Simulation summary

LDA predicts that Ba2 Br1 Sb1 (#166) (remark: doubtful: it includes the strain energy of another functional's geometry) has a heat of formation of -1.6 eV/atom. HSE06 predicts that Cs2AlF5 (cesium pentafluoroaluminate) (#123) has a heat of formation of -3.4 eV/atom. revTPSS gives Heusler ZrPd2Al a heat of formation of -0.8 eV/atom. MS-PBEl predicts that Au1 In3 Sb4 (#121) has a heat of formation of 0.0 eV/atom. r2SCAN gives ordered Sc0.5Al0.5YN2 (#82) a heat of formation of -1.6 eV/atom. PET-OMat-S (machine-learned potential) predicts that Al3 B1 N2 P2 (#8) has a heat of formation of -0.7 eV/atom. HSE06 predicts that Nb2 Ta1 (#12) has a heat of formation of 0.0 eV/atom. r2SCAN+D3(BJ)-ATM gives ordered TiMoS2.5Te1.5 (#156) a heat of formation of -0.9 eV/atom. PBEsol gives K1 Sc1 Se2 (#166) a heat of formation of -1.6 eV/atom. HSE06 predicts that Mo2 Si6 W1 (#21) (remark: doubtful: it includes the strain energy of another functional's geometry) has a heat of formation of -0.4 eV/atom. PET-OMAD-S (machine-learned potential) gives Ag1 Cu3 Mg1 Sn1 (#160) a heat of formation of -0.1 eV/atom. SCAN+rVV10 gives Ag5 Ti3 (#38) a heat of formation of 0.0 eV/atom.